Compound	Case	Method	Remark	Hf 4f7/2 BE (vs. E_vac of the adsorbate-free surface, one-point calibration to experiment) [eV]
a-HfO₂ with F coverage of 6.7 nm⁻²	surface Hf atom (bonded to 3 O and 3 F, and to Cl of the adsorbate; 2.7 Å below the adsorbate-free surface's top heavy atom) beside reacted Si2Cl6 (split into Cl5FSi2 (with F from the slab, on Hf) and Cl (on Hf)), adsorption density 0.84 nm⁻²	r²SCAN ΔSCF on r²SCAN+rVV10 geometries	its lab check passed, but had no case like this; one small patch, and a learned potential made the glass; the surface is metastable, as it has a lower form; its calibration, in a metal, may not carry over; other products may be lower; less sure for a transition metal in a compound	22.75